| Formula | Space group | Theory | Wavelength (dip in reflectance) [nm] | Reflectance (dip in reflectance) [%] |
|---|---|---|---|---|
| cesium gold hydride (Cs2Au3H6) | C2/m, monoclinic | r2SCAN meta-GGA | 550 | 13 |
| Pd2HfGa intermetallic | P6_3/mmc, hexagonal | r2SCAN meta-GGA | 610 | 27 |
| CaPtIn intermetallic | Pnma, orthorhombic | r2SCAN meta-GGA | 560 | 46 |
| Au2TiIn intermetallic | Fm-3m, cubic | r2SCAN meta-GGA | 670 | 48 |